| compound | system | functional | result |
|---|---|---|---|
| gas-phase reaction Hf(CH3)2Cp2 + Si(OH)(OSiH3)3 → Hf(OSi(OSiH3)3)(CH3)Cp2 + CH4 | second reactant: a molecular model of a lone silanol; surface modeled: silica | ωB97X-D3(BJ) | activation entropy ΔS‡ at 298 K and 1 bar for the singlet pathway from isolated reactants -236.8 J/(mol K); ZPE(TS) − ΣZPE(isolated reactants) for the singlet path 5.3 kJ/mol |
| the gas-phase silylation Ni(CH2CHCH2)Cp + SiH4 → Ni(SiH3)Cp + CH3CHCH2 | - | ωB97X-D3(BJ) | entropy of activation along the spin-triplet route from free reactants at 298 K (1 bar standard state) -120.8 J/(mol K); vibrational zero-point energy of the triplet transition state relative to that of the isolated reactants -2.8 kJ/mol |